[DFT (r2SCAN)] Ga5PdSr3 (#189): volume = 25.5 Å³ per atom
[DFT (r2SCAN)] Hg3IrTm4 (#229): volume = 22.6 Å³ per atom